Simulation summary

At the r2SCAN+rVV10 level, a surface Ni atom (bonded to 6 Al and 4 Ni, and to Br of the adsorbate; 0.2 Å below the adsorbate-free surface's top heavy atom; one of 2 alike) beside adsorbed atomic Br on bare, unpassivated (110) NiAl (coverage 1.08 × 10¹⁴ cm⁻²) shows a min. Ni-Al bond distance of 2.39 angstrom, a largest bond length d(Ni–Al) of 2.59 angstrom, a min. Ni-Ni bond distance of 2.78 angstrom, a longest Ni–Ni bond of 2.88 angstrom and a r(Ni_surf–Br_ads) of 2.55 angstrom.